Computed values

PBEsol gives monolayer GeS (SnS type) (biaxially strained by +1%, initialized in a polar state and then relaxed) (remark: not checked against measurements) a lattice parameter in the armchair direction of 4.072 Å, a lattice constant along the zigzag direction of 3.774 Å, a separation of the two outermost atomic planes of 2.42 Å, an off-center displacement of the metal ions along the armchair axis of 0.377 Å, an in-plane P_2D of 371 pC/m and an effective charge per metal atom averaged over the polar displacement of 4.7 e.

PBE0-D3(BJ)//ωB97X-D3(BJ) predicts that the process SbFCl2(g) + e⁻ → SbCl2(g) + F⁺(g) + 2e⁻ (remark: not checked against measurements) has a 0 K thermochemical threshold energy of 21.91 eV.

optB88-vdW//rev-vdW-DF2 gives the reaction Al(Me-amd)(CH3)* → Al(Me-amd)* + CH3* on Al-terminated θ-CuAl2(001) precovered with 8.2 N per nm² (1.46 nm² cell, Me-amd: N,N'-dimethylacetamidinate) (remark: the same calculation in rev-vdW-DF2 missed its lab check on clean surfaces' barriers; the saddle has no imaginary mode on a rigid slab; the surface itself rearranges; the search may have missed a lower arrangement of the layer; may include a further rebuilding of the surface; it binds differently on the clean surface) a coverage-induced shift of the transition-state energy from its clean-surface value, both relative to the gas phase of -0.80 eV.

a collision-limit estimate on CCSD(T)//PBE0-D3(BJ) predicts that the gas-phase reaction ZrH(NMe2)3 → Zr(NMe2)3 + H (remark: not checked against measurements) has a log10 of the upper limit to the high-pressure-limit rate constant (s⁻¹) at 200 °C of -19.2, a log10 of the upper limit to the high-pressure-limit rate constant (s⁻¹) at 300 °C of -13.0 and a log10 of the upper limit to the high-pressure-limit rate constant (s⁻¹) at 400 °C of -8.6.